Cd2Ga2Sn3 [P-1] (P-1 order with 50% unlike pairs) was studied in PBEsol+D3, where its density of states within about 0.4 eV of the Fermi level equals 0.433 states/eV per atom. Ta$_2$Pt$_3$S$_4$Se$_6$ [P3m1] was studied in HSE06+D3(BJ), where its density of states within about 0.4 eV of the Fermi level equals 0.217 states/eV per atom. Zr$_3$Ta$_4$C$_7$ (zirconium tantalum carbide) [R3m] (-3% (0001) biaxial strain) was studied in DFT-PBEsol, where its density of states within about 0.4 eV of the Fermi level equals 0.266 states/eV per atom, its energy relative to the unstrained cell equals 41.32 meV/atom and its mean in-plane stress, positive in tension equals -19.64 GPa. Within DFT-PBEsol, Sc$_4$CSeS$_2$ [P$\bar{1}$] (-1.2% (001) biaxial strain) is found to have a density of states within about 0.4 eV of the Fermi level of 0.312 states/eV per atom, an energy relative to the unstrained cell of 3.299 meV/atom and a mean in-plane stress, positive in tension of -2.695 GPa.